otherwise H-covered Si(001)-2×1, band of the antisymmetric C-H stretch of CH3 bonded to Ge (2 modes per cell) at the reacting site after the step SiH3CH3(g) → SiH3* + CH3* (at the two atoms of one dimer (bare Ge and bare Ge)), 2.4 nm² cell by r2SCAN+rVV10 (remark: the product may have lower forms) -> bond length averaged over the stretching bonds 1.091 Å, Cartesian spring constant between the bonded atoms along the internuclear axis 30.9 eV/Å²